Simulation summary

Calculations on Ag3Sn (space group Pm-3m) with r2SCAN meta-GGA yield a states at the Fermi level of 0.29 per eV per atom.
With r2SCAN+rVV10, we obtain for Tl2CrU2S6 (space group C2/m) a states at the Fermi level of 0.26 per eV per atom.
Calculations on In$_3$La$_{12}$Sn (space group P4/mmm) with r2SCAN meta-GGA yield a states at the Fermi level of 1.18 per eV per atom.
With r2SCAN meta-GGA, we obtain for PScTi (space group P4/nmm) a states at the Fermi level of 0.65 per eV per atom.
Calculations on AsBiKRbZn$_2$ (space group P3m1) with r2SCAN+rVV10 yield a states at the Fermi level of 0.046 per eV per atom.
Calculations on B$_4$HfRu (space group Cmmm) with r2SCAN meta-GGA yield a states at the Fermi level of 0.23 per eV per atom.
Calculations on Co$_2$Nb$_2$Pt (space group P4/mbm) with r2SCAN meta-GGA yield a states at the Fermi level of 0.45 per eV per atom.
Calculations on Ga$_3$Pt$_3$Y (space group R-3) with r2SCAN meta-GGA yield a states at the Fermi level of 0.24 per eV per atom.